compound & space group & case & method & theoretical band gap [eV] & experiment \\
\hline
zirconium(IV) oxide & - & thin (101)-oriented layer, ~15 Å thick, outermost O replaced by S & HSE06@PBE & 3.54 & - \\
InGaPAs & R3m & - & DFT-PBE & 0.15 & - \\
monoclinic hafnium(IV) oxide & P2$_{1}$/c & (010) facet, 7.8 Å thick film & revPBE & 2.25 & bulk HfO2 (monoclinic, P21/c): band gap 5.8 eV \\
SnGeO4 & - & (010) film, about 7 Å thick (on the ordered crystal's own axes), with S for the outermost O & AM05 & 0.00 & - \\
GaAl$_{2}$PAs$_{2}$ & P3m1 & (11$\bar{2}$0) facet, 7.9 Å thick film & HSE06@PBE & 1.80 & - \\
YAl$_{3}$PN$_{3}$ & Cm & - & SCAN & 1.63 & - \\
Ti3CoPt2GeSi2 & Amm2 & - & DFT-PBEsol & 0.00 & - \\
C49 titanium disilicide & Cmcm & (001) facet, 3.6 Å thick film & BLYP & 0.00 & bulk TiSi2 (C49, Cmcm): band gap 0 eV (metallic, no gap) \\